1. TiHfGe$_2$Se$_8$ (#82): PET-MAD-S 1.6 (machine-learned potential) average volume per atom 22.2 Å^3/atom
2. Pd2NiAu (R-3m), (11-20) surface, 6.9 Å film: HSE12s net magnetic moment μ 0.48 μ_B/atom
3. Mg$_6$Hg$_3$Se$_4$S$_2$Te$_3$ (#8): r2SCAN directional harmonic mean hole mass ⟨1/m$_h$*⟩⁻¹ 0.250 m0, mixing energy relative to HgMg$_2$Se$_2$Te and HgMg$_2$S$_2$Te in the P3m1 structure 0.062 meV/atom
4. SiP$_2$O$_7$ (#14), neutral $\mathrm{O_{i}}$ defect, 40 atoms per supercell, pure elements as reference: PBEsol+D3(BJ) (remark: doubtful: it includes the strain energy of another functional's geometry) E$_f$ 2.65 eV
5. NiPd$_2$Te$_4$ (#12), $\mathrm{Mn_{Pd}}$ defect, 1 out of 8: r2SCAN energy of substitution -0.09 eV
6. ZnCd$_3$STe$_3$ (#160): LDA (remark: doubtful: it includes the strain energy of another functional's geometry) formation energy per atom -0.33 eV/atom
7. Ti4MoC5 (R-3m), N substituting for C (site 1 of 3), 1 in 20: PBEsol energy of substitution -2.21 eV
8. Ti$_2$ZrHf$_6$(10$\bar{1}$0) surface (#191), 8.4 Å thin film: HSE06 calculated energy band gap 0.00 eV
9. Hf3Zr2S2Se8 (Cm), sheet, 1 layer: TM (remark: doubtful: it includes the strain energy of another functional's geometry) formation energy per atom -1.40 eV/atom
10. ordered Mg$_{0.2}$Zn$_{0.8}$Se(100) surface (#82), 13.5 Å thin film: r2SCAN surface energy 0.80 J/m^2
11. KNa2Sb (Fm-3m), (110) surface, 10.9 Å film: HISS calculated energy band gap 1.19 eV; vs lab value: KNa2Sb (cubic, AlCu2Mn type, Fm-3m): band gap 1.0 eV (p-type)
12. 16H polytype of CdI$_2$ (#186), atomically thin sheet, 3 monolayers: r²SCAN+rVV10 electron affinity (EA) 3.86 eV